Computed values

## cubic strontium difluoride, neutral fluorine vacancy, supercell of 24 atoms
PBEsol results
total spin moment per cell: 1 μB
max. atomic spin moment ms: 0.029 μB

## CaSnF6 in R-3, In substituting for Sn, 1 in 4
PBE results
lattice parameter along the a axis: 5.963 angstrom
unit-cell parameter c: 14.93 angstrom
⟨dNN⟩ (dopant site, 6-fold coordination): 2.094 angstrom
ΔV_atom/V_atom: 3.190 %

## orthorhombic GaIn₂P₃ (100) surface in No. 44, 6.1 Å thick layer
HSE06@PBE results
theoretical Eg: 1.18 eV

## WC-type zirconium monosulfide (112̄0) surface in No. 187, 8.6 Å thick layer
HSE06 results
theoretical Eg: 0.00 eV
experiment: bulk ZrS (NaCl type, Fm-3m): band gap = 0 eV (a metal, no gap)

## monoclinic IrCoCl₆ in No. 5
rev-vdW-DF2 results
heat of formation: -0.73 eV/atom

## monoclinic Fe₃Mn₂ in No. 12
PBEsol results
density of states N(E) averaged over approximately EF ± 0.2 eV: 1.261 states/eV per atom
spin polarisation near the Fermi level: 50.32 %
max. atomic spin moment ms: 2.066 μB

## tetragonal InLi₃ (100) surface in No. 139, 8.4 Å thick layer
vdW-DF-cx results
remark: doubtful: it includes the strain energy of another functional's geometry
surface energy per unit area: 0.71 J/m²

## monoclinic Ga₃In₂As₅ in No. 5
PBEsol results
average volume per atom: 24.9 A^3/atom

## BiSb3Se2Te4 in Pm
HSE06@PBE results
theoretical Eg: 0.42 eV

## orthorhombic Ni₄Fe in No. 71
PW91 results
net spin moment: 0.99 μ_B/atom
experiment: Ni0.8Fe0.2 (alloy, Fm-3m): saturation moment per atom = 1 μB

## trigonal Ga₃InTe₂Se₂ in No. 156, tin-on-indium substitution, 25% Sn doping
PBE+D3(BJ) results
remark: doubtful: the moment doesn't fit the electron count, so bands are partly filled on this k-mesh
total spin moment per cell: 0.666 μB
max. atomic spin moment ms: 0.077 μB

## MgIn2S4 in I41/amd, Se substituting for S, 1 in 16
HSE06 results
theoretical maximum gap around the Fermi energy: 2.580 eV
theoretical HOMO-LUMO energy gap ΔEHL: 2.580 eV

## monoclinic SnZrS₂Se₂ in No. 6, 2D sheet, layer count 2
LDA results
density of states N(E) averaged over approximately EF ± 0.2 eV: 0.192 states/eV per atom

## trigonal AlInCu₂O₄ in No. 164, neutral copper vacancy, 32-atom cell, μi = μi(pure element)
PBEsol results
ΔEf: 1.20 eV

## argutite (germanium(IV) oxide), (100) surface plane, 8.9 Å thick layer
PBE+D3(BJ) results
electron affinity χ: 6.16 eV

## monoclinic Ga₃InSe₄ in No. 11, neutral gallium vacancy (site 2 of 3), supercell of 32 atoms
PBE+D3(BJ) results
mean outward relaxation of the nearest neighbours around the defect: -0.449 angstrom
maximum atomic displacement in the host lattice: 1.003 angstrom

## Zn2GeSiN4 in Pc
PBE results
static dielectric constant ε0: 10.6

## tetragonal GeSiO₄ in No. 113
HSE06@PBE results
theoretical minimum direct energy gap: 4.552 eV

## hexagonal HfSiC₂ in No. 186
PBE results
average volume per atom: 13.3 A^3/atom

## tetragonal Cs₂ClBr in No. 123
PBE results
average volume per atom: 47.4 A^3/atom

## tetragonal InPdAu₂ in No. 123
LDA results
density of states N(E) averaged over approximately EF ± 0.4 eV: 0.391 states/eV per atom

## tetragonal NiPtGeSi (110) surface in No. 99, 7.0 Å thick layer
PBEsol results
work function φ: 4.91 eV

## monoclinic SnSrS₂ (010) surface in No. 14, 17.5 Å thick layer
HSE06@PBE results
electron affinity χ: 2.08 eV

## orthorhombic SnGeSi₄O₁₂ in No. 21
PBEsol results
average distance d_avg from Sn to the 4 nearest atoms: 1.921 angstrom